Computed values

Task: estimate the DFT-PBEsol result for the Pt$_2$Si$_3$ (0001) surface (space group P6$_3$/mmc, No. 194) (18.0 Å film).
Answer: average nearest-neighbor distance ⟨d$_{NN}$⟩ 2.437 Å, slab thickness between the outermost nuclei 15.98 Å and smallest interatomic separation 2.345 Å

Q: What does DFT-PBEsol give for half-Heusler PtHfGe (space group F$\bar{4}$3m, No. 216)?
A: The volume is 19 A^3/atom.

Task: estimate the PET-OMat-S (machine-learned potential) result for the Ge$_5$Si (11$\bar{2}$0) surface (space group P3m1, No. 156) (4.0 Å film, hydrogen-capped).
Answer: surface energy referenced to the bulk and molecular H$_2$ 0.203 J m-2

Q: What does DFT-PBEsol give for the Sn$_3$Au (110) surface (space group P4/mmm, No. 123) (4.2 Å film) (remark: doubtful)?
A: The electronic DOS in a window of about ±0.2 eV centered on the Fermi energy is 0.671 states/eV per atom.

Task: estimate the TPSS result for SnRbCsBrCl$_5$ (space group Imm2, No. 44) (remark: doubtful: it includes the strain energy of another functional's geometry).
Answer: E$_{mix}$ (ref. CsRbSnBr$_6$ and CsRbSnCl$_6$, both F$\bar{4}$3m) 1.817 meV/atom

Task: estimate the HSE06@PBE result for the InGa$_2$PAs$_2$ (100) surface (space group I$\bar{4}$m2, No. 119) (8.1 Å film).
Answer: EA 3.7 eV

Q: What does DFT-PBE give for a neutral Te vacancy (site 3 of 8) in SnGeSb4Te8 (space group P1) (28-atom cell)?
A: The calculated E$_{LUMO}$ − E$_{HOMO}$ is 0.000 eV.

Task: estimate the PET-MAD-S 1.6+D3(BJ) (machine-learned potential) result for Cd$_3$Br$_5$Cl (space group Cm, No. 8).
Answer: compression modulus 21 GPa

Q: What does DFT-PBE give for AlNbHfC (space group P$\bar{3}$m1, No. 164)?
A: The compression modulus is 152 GPa.

Q: What does PET-OMat-S (machine-learned potential) give for Co$_3$Ge$_2$S$_2$ (space group R$\bar{3}$m, No. 166)?
A: The G$_{Hill}$ is 63.93 GPa, the E$_{VRH}$ is 160.1 GPa, the C$_{11}$ is 183.7 GPa, the C$_{12}$ is 68.24 GPa, the C$_{13}$ is 63.96 GPa and the C$_{33}$ is 210.2 GPa.

Task: estimate the DFT-HSE06 result for TlVC₂ (space group R3m, #160).
Answer: calculated max. energy gap near E$_F$ 0.810 eV and calculated E$_{LUMO}$ − E$_{HOMO}$ 0.810 eV

Q: What does PET-MAD-S 1.6 (machine-learned potential) give for Zn-site Al (Al$_{\mathrm{Zn}}$) in ZnGePAs (space group R3m, No. 160) (1 in 7)?
A: The substitution energy E$_{sub}$ is -0.6 eV.

Q: What does DFT (LDA) give for In$_2$SnGeO$_6$ (space group R3, No. 146) (remark: doubtful: it includes the strain energy of another functional's geometry)?
A: The ΔH$_f$ is -1.7 eV per atom.

Q: What does PBE+D3(BJ) give for VTiS$_4$ (space group P2/m, No. 10)?
A: The ΔH$_f$ is -1.2 eV per atom.

Task: estimate the DFT-PBEsol result for the (100) surface of MnFe5 (space group C2/m) (3.4 Å film).
Answer: work function 4.5 eV

Q: What does DFT-PBE give for a neutral vacancy on the Ba sublattice (V$_{\mathrm{Ba}}$) (site 1 of 2) in Hf$_2$ZrBa$_3$O$_9$ (space group P4/mmm, No. 123) (30-atom cell) (remark: doubtful: the moment doesn't fit the electron count, so bands are partly filled on this k-mesh)?
A: The total spin moment m$_s$ of the cell is 1.842 μ_B and the largest local magnetic moment (spin contribution) is 0.083 μ_B.